DFT results

Formula	Symmetry	Functional	Longitudinal speed of sound in a polycrystal [km/s]	Transverse speed of sound in a polycrystal [km/s]	Elastic Debye temperature [K]
Ta₅Sn	#65	PBEsol	4.267	2.071	263.9
Ti₃CN₂	#8	PBEsol	8.972	4.784	742.3
Nb₂CoSi₂	#71	PBEsol	7.493	4.361	599.6
BeMg₂CdTe₄	#111	PBEsol	3.708	1.866	199.7
VMoSiGe₃	#8	PBEsol	6.774	4.204	570.8
ZrMnAu₄	#12	PBEsol	3.795	1.757	227.9
Co₃Cu₂Ge	#65	PBEsol	5.560	2.741	411.1
Sr6SnO8	Fm-3m	MACE-MPA-0 (machine-learned potential)	5.606	3.263	412.9